AuAgTe4 (P2/c), +1.5% uniaxial strain along [010], other dimensions held / PET-OMAD-S+D3(BJ) (machine-learned potential) (remark: doubtful: it relaxed to a cell whose proportions differ from the given one's by over 8%) / lowest optical-branch frequency at the BZ center (negative for an imaginary mode): 39.59 cm^-1